First-principles data

Task: estimate the PBEsol result for CrHfP (space group P-62m).
Answer: lowest optical phonon at the zone centre (negative if imaginary) 113.2 cm⁻¹